{"compound": "orthorhombic Hf₂Co₇NiGa₆", "space_group": "Fmm2, orthorhombic", "method": "r2SCAN", "volume [Å³/atom]": 12.4}
{"compound": "orthorhombic IrNi₆Cu₂Ag₃", "space_group": "Immm, orthorhombic", "method": "r2SCAN", "remark": "doubtful", "volume [Å³/atom]": 12.7}